Calculated properties

Task: estimate the HSE06 result for LaMgO(BO3) [Pnma].
Answer: formation energy -3.04 eV per atom

Q: What does r2SCAN+rVV10, at 300 K with vibrations give for K3BaSbTe [P-6m2]?
A: The volume at 300 K with vibrations by r2SCAN is 38.68 Å³ per atom.

Task: estimate the r2SCAN+rVV10 result for HfTiSeS5 [Pm].
Answer: volume 20.1 Å³ per atom

Q: What does r²SCAN give for NbBe2B2 [I4/mmm]?
A: The magnetic moment is 0.00 μB per atom.

In the lab, PbBi2S4 (galenabismuthite, Pnma) shows a density of 7.04 g/cm³ (298 K).
Task: estimate the r2SCAN+rVV10 result for PbBi2S4 [Imma].
Answer: density 6.55 g/cm³, energy above competing phases 51 meV/atom and cohesive energy 3.40 eV/atom

Task: estimate the the Bethe-Salpeter equation (on r2SCAN's bands) result for LiLa2O2(PO4) [P2/c] (gap: HSE06).
Answer: binding energy of the lowest singlet exciton by the Bethe-Salpeter equation 1.051 eV, height of the first bright exciton above the lowest singlet 119 meV, separation of the lowest singlet from the first that isn't dark 119 meV, total oscillator strength of the first bright exciton 0.28 per nm³, best-polarised oscillator strength of the first bright exciton 0.4 per nm³ and height of the lowest singlet exciton above the lowest triplet 99.3 meV

Q: What does HSE06 give for ZnCN2 [I-4m2]?
A: The magnetic moment is 0.00 μB per atom.

Task: estimate the r2SCAN+rVV10 result for Li2Si2O5 [Ccc2].
Answer: lowest optical vibration at Γ 129 cm⁻¹ and highest vibration at Γ, with the longitudinal shift 1269 cm⁻¹

Q: What does HSE06 give for Mg3Ga2O6 [C2/m]?
A: The magnetic moment is 0.00 μB per atom.

Q: What does PBEsol give for NaTaWB6 [R3m]?
A: The phonon-limited resistivity at 300 K along the best direction is 12.98 μΩ cm, the ratio of the highest to the lowest resistivity by direction is 1.20, the phonon-limited resistivity at 77 K by Ziman's formula is 1.30 μΩ cm, the rise of the phonon-limited resistivity with temperature at 300 K is 0.485 % per K, the Drude lifetime of the electrons at 300 K is 38.9 fs and the plasma energy in PBEsol is 2.94 eV.

Q: What does r²SCAN give for RbLiGeF6 [F-43m]?
A: The formation energy is -2.93 eV per atom.

Q: What does r2SCAN+D3 give for Li2NH [Pmmn]?
A: The volume is 7.8 Å³ per atom.

Q: What does r2SCAN+rVV10 give for LiSrBi [P63/mmc]?
A: The hole mass in the heaviest direction is 0.77 mₑ, the holes' distance to the next band at their edge is 0.14 eV, the electrons' least distance to the next band, among the states near their edge is 0.52 eV, the holes' least distance to the next band, among the states near their edge is 0.06 eV, the mean mass of the heavier carrier is 0.37 mₑ and the contrast between the electrons' and the holes' directions is 24.2.

Q: What does r²SCAN give for scheelite-type LuAsO4?
A: The hole mass in the heaviest direction is 10.24 mₑ, the holes' distance to the next band at their edge is 0.00 eV, the electrons' least distance to the next band, among the states near their edge is 1.97 eV and the holes' least distance to the next band, among the states near their edge is 0.00 eV.

Task: estimate the PBEsol result for LiGeBr3 [R-3].
Answer: formation energy -0.93 eV per atom

Task: estimate the r2SCAN+rVV10 result for Tl5S2I [P4/mbm].
Answer: density 7.89 g/cm³, energy above competing phases 37 meV/atom and cohesive energy 2.88 eV/atom

Task: estimate the r2SCAN, averaged at 300 K result for NaSbS2 [R-3m].
Answer: mean hole mass 1.04 mₑ

Q: What does r2SCAN+rVV10 give for Bi2SeS2 [R-3m]?
A: The volume is 27.1 Å³ per atom.

Task: estimate the linear response in r2SCAN result for Li2MgB2 [R-3m].
Answer: electron-phonon coupling λ 0.45

Q: What does r2SCAN+rVV10 give for CsPa2S6 [Immm]?
A: The volume is 25.4 Å³ per atom.

Task: estimate the an optimally tuned hybrid (PBE-based, with a spin-orbit correction) result for LuI2Br [C2/m].
Answer: computed excess of the least direct gap over the band gap, by the optimally tuned hybrid 0.06 eV

Task: estimate the r²SCAN result for ThCoH3 [Pm-3m].
Answer: density 10.14 g/cm³, cohesive energy 3.79 eV/atom and states at Fermi level 0.579 per eV per atom

Task: estimate the r²SCAN result for Li2Ti3ReSi3 [Amm2].
Answer: magnetic moment 0.00 μB per atom

Q: What does r²SCAN give for LuOs2Si2 [I4/mmm]?
A: The magnetic moment is 0.00 μB per atom.